{"formula": "MnFeCo2", "sg": "Imm2", "case": "(010) surface, 8.0 Å film", "xc": "GGA-PBE", "remark": "doubtful: it includes the strain energy of another functional's geometry", "surface energy [J/m2]": 2.54}
{"formula": "In2GaAlSb4", "sg": "R3m", "case": "(11-20) surface, 6.8 Å film", "xc": "revPBE", "remark": "doubtful: it includes the strain energy of another functional's geometry", "surface energy [J/m2]": 0.37}
{"formula": "L12 Cu3Au", "case": "(111) facet, 11.0 Å thick", "xc": "WC", "remark": "doubtful: it includes the strain energy of another functional's geometry", "surface energy [J/m2]": 1.42}
{"formula": "potassium mercury arsenide K2HgAs", "sg": "P6_3/mmc", "case": "(10-10) facet, 13.5 Å thick", "xc": "GGA-PBE", "remark": "doubtful: it includes the strain energy of another functional's geometry", "surface energy [J/m2]": -0.01}
{"formula": "w-boron nitride", "case": "(11-20) facet, 7.7 Å thick", "xc": "revPBE", "remark": "doubtful: it includes the strain energy of another functional's geometry", "surface energy [J/m2]": 1.97}
{"formula": "h-magnesium oxide", "sg": "P6_3/mmc", "case": "(0001) facet, 12.7 Å thick", "xc": "GGA-PBE", "surface energy [J/m2]": 0.78, "lab value": "MgO (Fm-3m): mean surface energy = 1 J/m² (298 K, in vacuum)"}
{"formula": "Fe3Co2Pt intermetallic", "sg": "P2/m", "case": "(100) facet, 12.6 Å thick", "xc": "GGA-PBE", "surface energy [J/m2]": 1.75}
{"formula": "CoCuSn2 intermetallic", "sg": "P-3m1", "case": "(10-10) facet, 3.4 Å thick", "xc": "GGA-PBEsol", "surface energy [J/m2]": 1.21}